{"formula": "CaMgMo2N4", "sg": "P63/mmc", "xc": "r2SCAN", "volume [Å³ per atom]": 10}
{"formula": "BeMgN4Si2", "sg": "I-4", "xc": "r2SCAN+rVV10", "density [g/cm³]": 3.21, "energy above competing phases [meV/atom]": 93, "cohesive energy [eV/atom]": 5.66}
{"formula": "VAsO5", "sg": "P1", "xc": "r2SCAN", "density [g/cm³]": 3.03, "energy above competing phases [meV/atom]": 277, "cohesive energy [eV/atom]": 4.69}
{"formula": "ordered In0.375Al0.625As", "sg": "Pm", "xc": "a photovoltaic cell's simulation (drift-diffusion, with HSE06's gap and AMSET on r2SCAN's bands)", "cell efficiency under the lamp [%]": 28.0, "fill factor under the lamp [%]": 77, "short-circuit current per watt under the lamp [mA/W]": 455, "open-circuit voltage under the lamp [V]": 0.80}